Formula; Space group; System; Functional; Remark; Result
Mo2Ni6P3 (molybdenum nickel phosphide); Pmmn, orthorhombic; relaxed using the r2SCAN functional, a the shortest axis and b the longest; PBEsol + Boltzmann transport with a constant mean free path; the same calculation in r2SCAN missed its lab check; "apparent carrier density 1/(e·abs(⟨RH⟩)) at 295 K 1.28 ×10²² cm⁻³; Hall mobility at 295 K normalized to a 1 nm mean free path 2.25 cm² V⁻¹ s⁻¹"
alpha-quartz silicon(IV) oxide; P3_221, trigonal; niobium at the silicon position; DFT-HSE06; this method missed its lab check on levels; free-to-bound emission linewidth at room temperature (hole capture in charge state 0) 0.89 eV